Calculated properties

According to r²SCAN + T-matrix and Boltzmann transport, cobalt at the boron position in cubic boron arsenide [No. 216] (charge state -1, 3 unpaired electrons, free-carrier scattering neglected) (remark: this method missed its lab check on dopants that give free carriers; leaves out scattering by the defect's spin or reorientation) has a critical defect concentration for a 10% drop in κL at 300 K of 4.9e+17 cm^-3 and a critical defect concentration for a 50% drop in κL at 300 K of 5.6e+18 cm^-3.
At the CCSD(T)//ωB97X-D3(BJ) level, the gas-phase electron-impact dissociative ionization HfCl(NH2) + e⁻ → NH2⁺ + HfCl + 2e⁻ (remark: not checked against measurements; the spin-orbit correction may lower a closed shell slightly too much) shows a thermochemical reaction threshold ΔE(0 K) of 15.70 eV.
At the DD-r²SCAN + one-dimensional multiphonon theory with HSE06 coupling level, an interstitial hydrogen atom in cubic indium phosphide [No. 216] (overall spin moment 1 μB when the defect charge is 0, 0 μB when it is -1, metastable arrangement when it is 0) (remark: one charge is never the lowest (negative U); such values missed their lab check badly, and real capture can be far faster) shows a direct NMP electron capture cross section, 300 K, charge state 0 of 6.4e-16 cm².
According to harmonic transition-state theory on r²SCAN+rVV10//rev-vdW-DF2, the reaction Mo((CH3)3CN)2(N(CH3)2)N* → Mo((CH3)3CN)2(N(CH3)2)* + N* on Mo/N-terminated β-Mo2N(001) (remark: the same calculation in rev-vdW-DF2 missed its lab check on barriers; the program warned about an electronic state) has a base-10 logarithm of the forward reaction rate constant in s⁻¹ at 200 °C of 2.0, a base-10 logarithm of the forward reaction rate constant in s⁻¹ at 300 °C of 3.9, a base-10 logarithm of the forward reaction rate constant in s⁻¹ at 400 °C of 5.3 and a log₁₀(k_−1/s⁻¹), reverse step, per site with θ = 1 for each reacting adsorbate, T = 300 °C of 3.7.